Computed values

When the band of the rock of CH3 bonded to C (mixed with the C-C stretch of CH2 bonded to C and Si; C-C stretch of CH3 bonded to C; the 2nd highest in wavenumber of 3 such; one mode per cell) at the reacting site after the step Si-H* + Si(nPr)Cl3 → Si-Si(nPr)Cl2* + HCl on H-terminated Si(100)-(2×1) (one H per dimer atom) (A<sub>cell</sub> = 1.2 nm²) is calculated with rev-vdW-DF2 (remark: not checked against measurements; the product may have lower forms), the infrared intensity (per cell, field normal to the surface) is 0.4 km/mol. When the band of the C-H stretch of CH bonded to two C and Hf (5 modes per cell) at the reacting site after the step N-H* + HfCp(NMe2)3 → N-Hf(C5H5)(NMe2)2* + HNMe2 on (0001)-oriented β-Si<sub>3</sub>N<sub>4</sub> with 6.0 NH<sub>2</sub> and 6.0 NH surface species per nm² (A<sub>cell</sub> = 1.5 nm²) is calculated with DFT-PBEsol (remark: not checked against measurements; the product may have lower forms), the infrared intensity (per cell, field normal to the surface) is 2.1 km/mol. We ran DFT-PBEsol on the band of the O-H stretch of OH bonded to two Hf (one mode per cell) at the reacting site after the step O-H* + HfBr4 → O-HfBr3* + HBr on hydroxylated monoclinic HfO2(-111), with 2.3 terminal OH and 2.3 bridging OH per nm² (1.3 nm² cell) (remark: not checked against measurements; the product may have lower forms) and found that its infrared intensity (per cell, field normal to the surface) is 0.2 km/mol. We ran DFT-PBEsol on the band of the symmetric N-H stretch of NH2 bonded to Hf (one mode per cell) at the reacting site after the step O-HfCl3* + NH3 → O-HfCl2(NH2)* + HCl (earlier: HfCl4 binds at O-H and loses Cl as HCl) on hydroxylated α-cristobalite SiO<sub>2</sub>(101) (single silanols, 4.9 OH/nm²) (A<sub>cell</sub> = 1.6 nm²) (remark: not checked against measurements; the product may have lower forms) and found that its infrared intensity (per cell, field normal to the surface) is 1.8 km/mol. We ran DFT-PBEsol on the band of the O-H stretch of OH bonded to Ge (4 modes per cell) at the reacting site before the step O-H* + HfCl4 → O-HfCl3* + HCl on Ge(100)-(2×1) surface made up of H–Ge–Ge–OH dimers with all OH groups on one side of the row (A<sub>cell</sub> = 1.3 nm²) (remark: not checked against measurements; rough, from few k-points) and found that its infrared intensity (per cell, summed over both in-plane directions) is 170 km/mol. We ran r2SCAN+rVV10 on the band of the Hf-O stretch of O bonded to two Al and Hf (mixed with the skeletal bend at Al bonded to six O; Al-O stretch of O bonded to two Al and Hf; one mode per cell) at the reacting site before the step O-HfCl3* + H2O → O-HfCl2(OH)* + HCl (earlier: HfCl4 binds at O-H and loses Cl as HCl) on hydroxyl-covered (0001) face of alpha-Al<sub>2</sub>O<sub>3</sub> with 15.3 bridged OH groups/nm² (A<sub>cell</sub> = 1.4 nm²) (remark: not checked against measurements) and found that its infrared intensity (per cell, field normal to the surface) is 120 km/mol. When the band of the bend of SiH bonded to two C and Si (the higher in wavenumber of 2 such; one mode per cell) at the reacting site before the step C2H2(g) → C2H2* (at the two atoms of one dimer (bare Si and bare Si)) on otherwise H-covered 3C-SiC(001)-2×1 (A<sub>cell</sub> = 1.5 nm²) is calculated with rev-vdW-DF2 (remark: not checked against measurements; less sure, as it couples to atoms that were held), the infrared intensity (per cell, field normal to the surface) is 0.0 km/mol. When the band of the Al-F stretch of F bonded to Al (one mode per cell) on AlN(10-10), with one F on each top Al and one H on each top N (A<sub>cell</sub> = 0.9 nm²) is calculated with DFT-PBEsol (remark: not checked against measurements), the infrared intensity (per cell, field normal to the surface) is 170 km/mol. When the band of the bend of OH bonded to Ga (the lower in wavenumber of 2 such; one mode per cell) on amorphous InGaZnO<sub>4</sub> with a surface OH density of 6.9 nm⁻² (A<sub>cell</sub> = 1.2 nm²) is calculated with r2SCAN+rVV10 (remark: not checked against measurements; one small patch, and a learned potential made the glass), the infrared intensity (per cell, field normal to the surface) is 33 km/mol.